First-principles data

Mo1 V11 (Immm)
functional: r2SCAN meta-GGA
lattice parameter along the a axis: 4.218 Å
unit-cell parameter b: 5.991 Å
cell length c: 12.76 Å
mass density: 6.759 g/cc
mean nearest-neighbour (NN) spacing: 2.561 Å
separation of the closest pair of atoms: 2.537 Å

Br3 Cl3 Cs2 K1 Mo1 (Fmm2)
functional: DFT-LDA
V/N: 30.1 Å3/atom

Al6 Co5 Fe1 (Cmmm), neutral Al on the Co site (Al_Co) (site 3 of 3), 36-atom cell
functional: r2SCAN+rVV10
density of states within about 0.4 eV of the Fermi energy: 0.308 states/eV per atom

L12 FePd3(311) surface, 6.9 Å film
functional: HSE03
remark: doubtful: the cells may be in different spin or electronic states, so their differences needn't come from the stated change
density of states within about 0.2 eV of the Fermi energy: 0.332 states/eV per atom
spin polarization near the Fermi level: -34.43 %
largest local magnetic moment (spin contribution): 3.843 μB

Be1 Cl3 Tl1 (C2/m)
functional: r2SCAN+rVV10
V/N: 24.0 Å3/atom

Ge1 Si15 (Pmm2), neutral Si vacancy defect (Vac_Si) (site 3 of 11), 32-atom cell, Ge-rich
functional: DFT (PBEsol)
defect formation energy: 3.38 eV

Al2 Ga3 In2 P7 (R3m)
functional: r2SCAN50
calculated largest energy gap near the Fermi level: 4.155 eV
calculated energy gap between occupied and unoccupied states: 4.155 eV

Mo1 N2 Zn1(11-20) surface (P63mc), 7.2 Å film
functional: DFT (PBEsol)
vacuum work function: 3.93 eV